Computed values

According to r²SCAN+rVV10, a (0001)-oriented ThGeS surface (P3̄m1) has a work function of 4.86 eV.
According to PET-MAD, by classical dynamics, BaPbO3 (Pnma) (element: O, temperature: 1200, vacancies: 2) has a log10 of O's tracer diffusion coefficient (or its upper limit) at 1200 K with 2% of its sites empty, in dynamics under a universal potential of -6.62 cm²/s, a log10 of O's ionic conductivity (or its upper limit) at 1200 K with 2% of its sites empty, in dynamics under a universal potential of -1.16 S/cm and an activation energy of O's diffusion with 2% of its sites empty, in dynamics under a universal potential of 0.62 eV.